Computed values

Compound, Space group, Functional, Birefringence, Refractive index, experiment
cubic O₃SrTi, Pm3̄m, "r²SCANh, of the electrons alone, at long wavelengths", 0.000, 2.287, "refractive index 2.409 (single crystal, at 589 nm, Verneuil boule); O3SrTi (phase not stated): size of the birefringence 0.001 (single crystal, 99% 18O-substituted, ferroelectric, approximate low-temperature maximum, zero field, rotating analyzer)"
FeO₄Sb, I4₁md, "HSE06, on the structure from r²SCAN+U, of the electrons alone, at long wavelengths", 0.110, 2.156, -
O₆PoTi₂, C2, "r²SCANh, of the electrons alone, at long wavelengths", 0.058, 2.392, -
O₁₁V₂W₂, R3̄m, "r²SCAN+U, of the electrons alone, at long wavelengths", 0.205, 2.327, -